Calculated properties

We ran r2SCAN on Mo3ReV4 in Fmmm, no. 69 (remark: without LO-TO splitting) and found that its highest Γ-point phonon frequency is 312 1/cm.